Simulation summary

| formula | case | theory | remark | Z*(K), mean [e] | Z*(Hf), mean [e] | Z*(Zr), mean [e] | Z*(O), mean [e] |
|---|---|---|---|---|---|---|---|
| tetragonal (P42/nmc) Hf0.5Zr0.5O2 with K on 6.25% of the cation sites and compensating vacancies on 4.69% of the O sites | stress-free, one quasi-random Hf15Zr15K2O61 cell | r²SCAN+rVV10 | the tetragonal cell is distorted, and is tetragonal only on average | 1.21 | 5.19 | 5.30 | -2.62 |